Simulation summary

1. orthorhombic CaZrO3 in Pnma, (100) surface: r2SCAN+U valence band maximum below the vacuum level 6.13 eV
2. Ti53AlC27N27 in P1: r2SCAN cell volume per atom 9.8 A^3/atom
3. InSn₂I₅ in I4/mcm: r2SCAN+rVV10 formation enthalpy -0.51 eV per atom
4. LiNbO3-type zinc metastannate in R3c: HSE06 (on a learned potential's structures, which DFT didn't relax again where its forces were small, with any size correction from that potential's own relaxations, and in HSE06's lattice) Em(V_O) along the lowest-barrier path (HSE06) 0.90 eV